Computed values

Task: estimate the GLLB-SC result for WMoS₃Se (space group P3m1, No. 156).
Answer: calculated band gap 0.63 eV

Task: estimate the GW (G₀W₀@PBE) result for BeGeP2 (space group I-42d) (+3% uniaxial strain along [001]).
Answer: calculated band gap 1.50 eV